First-principles data

Compound & Symmetry & Case & Method & Remark & Result & lab value \\
\hline
hydroxylated α-Al2O3(0001), with 15.3 bridging OH per nm² & - & reaction O-H* + SiH(NMe2)3 → O-SiH(NMe2)2* + HNMe2 (first ligand exchange), 1.37 nm² cell & r2SCAN+rVV10 & - & length of the new Si-O bond in the product 1.63 Å & - \\
single F-for-O substitution in an amorphous oxide with cation composition In:Ga:Zn = 2:1:3 & - & mean over sites & HSE06 (relaxed in HSE06) & a learned potential made the glass; not checked against measurements; some of its traps are shallow in r2SCAN, and may ionise in a larger cell & transition level below conduction band (+1/-1) -0.94 eV & - \\
gas-phase dissociation NEt2⁺ (rearranged) → CH3CHNCH2CH3 + H⁺ & - & parent molecule: diethylaminyl radical & ωB97M-V//ωB97X-D3(BJ) & not checked against measurements & dissociation energy at 0 K 9.63 eV & - \\
gas-phase ion-pair formation e⁻ + MoOCl(OiPr) → MoCl(OiPr)⁺ + O⁻ + e⁻ & - & - & r2SCAN-D4//ωB97X-D3(BJ) & not checked against measurements & thermochemical threshold energy at 0 K 12.45 eV & - \\
pristine W(110) & - & reaction HfCl4 → HfCl3* + Cl* at a full inhibitor layer of methanesulfonic acid (bound by MeSO3H → CH3SO3* + ½ H2; 6.1 per nm²), less one molecule per cell,, 1.48 nm² cell, gas at 10 Pa & transition-state theory on rev-vdW-DF2//r2SCAN+rVV10 & not checked against measurements; from a constrained structure, not a true saddle; the inhibitors move aside, over an unknown barrier; the product can fall back, so it assumes a further step that takes 1 s; the top may be a constrained point on the way into the layer; with estimated vibrations & log10 of the net rate per site in s⁻¹, ignoring competing reactions (150 °C) -2.3; log10 of the net rate per site in s⁻¹, ignoring competing reactions (250 °C) -4.6; log10 of the net rate per site in s⁻¹, ignoring competing reactions (350 °C) -6.0 & - \\
isolated neutral Mn–Te diatomic system & - & lowest electronic state found, relative to the separate atoms & scalar-relativistic PBE0 & not checked against measurements & interaction energy (0.3 Å apart) 8208.4 eV; interaction energy (0.35 Å apart) 5545.8 eV; interaction energy (0.4 Å apart) 3889.6 eV; interaction energy (0.45 Å apart) 2813.7 eV; interaction energy (0.5 Å apart) 2045.1 eV; interaction energy (0.6 Å apart) 1098.4 eV & - \\
bare non-crystalline InGaZnO4 & - & surface Ga atom (bonded to 4 O, and to S of the adsorbate; 1.7 Å below the adsorbate-free surface's top heavy atom) beside intact adsorbed H2S, coverage 0.86 per nm² & PBEsol ΔSCF on r2SCAN+rVV10 geometries & its lab check passed, but had no case like this; one small patch, and a learned potential made the glass; at best metastable, as a reacted form is lower & core-level Ga 2p3/2 binding-energy shift (relative to the substrate's own line) -0.12 eV & - \\
gas-phase reaction Si(CH3)3(N(CH3)2) + Si(OH)(OSiH3)3 → Si(OH)(CH3)3 + Si(OSiH3)3(N(CH3)2) & - & second reactant: a molecular model of a lone silanol; surface modeled: silica & PW6B95-D3(BJ)//ωB97X-D3(BJ) & not checked against measurements & reaction enthalpy at 298 K -8.4 kJ/mol & - \\
amorphous In-Ga mixed oxide with a molar In-to-Ga ratio of 1:1 & - & O atom (bonded to 2 In and 1 Ga at 1.84 to 2.18 Å) (the higher in coupling of 2 such), defect-free, quenched sample 3 & r2SCAN meta-GGA & such values missed their lab check; a learned potential made the glass; the sign means little, as η is near 1 & quadrupole coupling C_Q of ¹⁷O 4.66 MHz; field-gradient asymmetry η 0.91 & - \\
a free-standing (001) film of 6 cation layers cut from tetragonal (P42/nmc) ZrO2 & - & indexed on a 3.6 × 3.6 × 5.2 Å cell, with 1 × (3 O replaced by 2 N) on each face per 26 Å² cell & r2SCAN+rVV10 & not checked against measurements; it may have no barrier to the lower form; only metastable; the k-mesh can miss a band edge & electron affinity (from the bulk band edge, mean of both faces) 1.56 eV & - \\
germanium & - & B-P pair (B(Ge)–P(Ge)), at the measured lattice, charge 0, atom: B with 1 P at 2.06 Å and 3 Ge at 2.17 Å, part of the defect & PBEsol ΔSCF on r2SCAN geometries & such values missed their lab check, which had only other elements; one k-point can split like atoms by about 0.3 eV & core-level B 1s binding-energy shift (relative to B on Ge's site at charge -1) 0.62 eV & - \\
the transition state of the gas-phase addition MoO2F2 + HCHO → Mo(HCOO)(OH)F2 & - & triplet path, step 1 of 2 & ωB97X-D3(BJ) & - & magnitude of the imaginary frequency 322 cm-1; Mo-O distance (additional bond between the two reactants) 2.17 Å; Mo-O Mayer bond order (additional bond between the two reactants) 0.38; total Hirshfeld charge on the first reactant's atoms -0.18 e; net spin population on the first reactant's atoms 1.82 & - \\
amorphous In-Zn mixed oxide with a molar In-to-Zn ratio of 1:2 & - & O atom (bonded to 1 In and 3 Zn; 3.69 Å from the defect) at interstitial H (charge +1; as a hydroxyl; nearest metals Zn at 2.4 Å, Zn at 2.6 Å, Zn at 2.6 Å, Zn at 2.6 Å and Zn at 2.7 Å) & LAK on r2SCAN geometries & such values missed their lab check; a learned potential made the glass; the structure isn't a minimum in HSE06 & quadrupole coupling C_Q of ¹⁷O 1.71 MHz & - \\
cyclo[CH2CH2CH2CH2CHCH] adsorbed on Ru(10-15) & - & - & r2SCAN+rVV10//rev-vdW-DF2 & the same calculation in rev-vdW-DF2 missed its lab check & adsorption energy (negative if bound) -2.20 eV; formation energy (against CH4(g) and H2(g)) 3.72 eV & - \\
amorphous In-Ga-Zn-O (In:Ga:Zn = 2:3:1) & - & In atom (bonded to 5 O; 3.52 Å from the defect) at an O vacancy holding one H (charge +1; as H on metal; the missing O was bonded to 2 In and 1 Ga; nearest metals Ga at 1.7 Å, In at 2.1 Å, In at 3.3 Å, In at 3.5 Å and Ga at 3.6 Å) & r2SCAN meta-GGA & not checked against measurements; a learned potential made the glass; without the cell's charged background, about 0.2 eV higher per unit of positive charge; with the core hole its sign may differ & initial-state In 1s binding-energy shift (relative to its element's mean in the defect-free film) 0.17 eV; initial-state In 1s binding-energy shift (relative to the same atom without the defect) 0.11 eV & - \\
gas-phase dissociation MoO2Cl(NMe2)⁻ → MoOCl(NMe2)⁻ + O & - & - & ωB97M-V//ωB97X-D3(BJ) & not checked against measurements & dissociation energy at 0 K 6.63 eV & - \\
an isolated pair of neutral Fe and Rb atoms & - & lowest electronic state found, the interaction energy over the bare nuclei's repulsion & scalar-relativistic r2SCAN & not checked against measurements & screening function (1.2 Å apart) 0.00385; screening function (1.3 Å apart) 0.00268; screening function (1.4 Å apart) 0.00185; screening function (1.5 Å apart) 0.00128; screening function (1.6 Å apart) 0.000900; screening function (1.8 Å apart) 0.000459 & - \\
w-AlN with 6.25% Zr and 2.08% compensating vacancies on the cation sublattice & - & (0001) film at +3% biaxial strain, one quasi-random Al44Zr3N48 cell & r2SCAN+rVV10 & not checked against measurements & longitudinal sound speed along c at open circuit 9.51 km/s & - \\
Al & Fm-3m & (100) surface, unreconstructed & DFT (PBEsol) & not checked against measurements & surface energy 1.1 J/m2 & Al (Fm-3m): mean surface energy = 0.98 J/m² \\
Si2N2O glass & - & reaction Si-N + NH3 → Si-NH2 + H-N of one molecule with one Si-N bond, at one 1.75 Å bond picked as typical, with the attacked Si bonded to 4 N, and the leaving N to 3 Si at angles of 90° and 151° to the bond & PBE0-D3(BJ) on r2SCAN+rVV10 geometries & barely checked against measurements; a learned potential made the glass; other bonds change too; probably about 0.2 eV too low, to judge by coupled cluster on molecules; the highest of 2 saddles; leaves out any barrier to the bond's final parting & transition-state energy (relative to the free gas and the empty glass) 2.91 eV & - \\
the reaction CH2* + O* → CH* + OH* on Rh(211) & - & - & optB88-vdW//rev-vdW-DF2 & the same calculation in rev-vdW-DF2 missed its lab check & activation barrier from the separately adsorbed reactants 1.06 eV & - \\
hafnium vanadium silicide (HfVSi) & No. 129 & r2SCAN structure & LAK + Boltzmann transport with a constant mean free path & the same calculation in r2SCAN missed its lab check; so anisotropic that a polycrystal's value can lie far from the mean & apparent carrier density from the size of the mean Hall coefficient at 295 K 4.49 ×10²² cm⁻³; Hall mobility at 295 K per nm of mean free path 0.848 cm²/(V s) & - \\
the aqueous cleavage of the Si-Si bond of Si(SiH3)2(OH)-SiH3 (a cluster model of silicon) by OH⁻ & - & 3 further explicit waters, etchant at 1 mol/L, associative path & ωB97M-V/C-PCM//B3LYP-D4 & this method missed its lab check & Gibbs energy of the reactant complex relative to the separated reactants (25 °C) -19.6 kJ/mol; Gibbs energy of the first transition state relative to the separated reactants (Si-O forms and H transfer, 25 °C) 32.9 kJ/mol; Gibbs energy of the first intermediate relative to the separated reactants (adduct, 25 °C) 3.2 kJ/mol; Gibbs energy of the second transition state relative to the separated reactants (Si-Si breaks, 25 °C) 20.1 kJ/mol; Gibbs energy of the second intermediate relative to the separated reactants (with the bond broken and a new group on the center, 25 °C) -5.6 kJ/mol; Gibbs energy of the third transition state relative to the separated reactants (H transfer, 25 °C) -3.3 kJ/mol & - \\
SiCl3-Cl(aq) & - & before any attack on the bond shown by the dash & ωB97M-V/SMD//B3LYP-D4 & - & Si-Cl Wiberg bond order (bond to the leaving group) 0.90; intrinsic atomic orbital charge on the central Si 1.20 e; intrinsic atomic orbital charge on the leaving Cl -0.30 e; HOMO energy -11.796 eV; LUMO energy (may be a diffuse state) 0.364 eV & - \\